TASK gives Ga on Si's site near the interface of Si3N4 on the polar faces of Al0.25Ga0.75N (2.8 Å into the amorphous Si3N4 from interface 2, the N face, (000-1), of Al0.25Ga0.75N against Si3N4, at a site bonded to 4 N) (remark: one site in one model; involves a charge at which the stack's own anions bond to each other; not converged with the cell's size; the same calculation in HSE06 missed its lab check) a thermodynamic charge-state transition energy (+1/-1) from the valence band top of Al₀.₂₅Ga₀.₇₅N of 1.25 eV.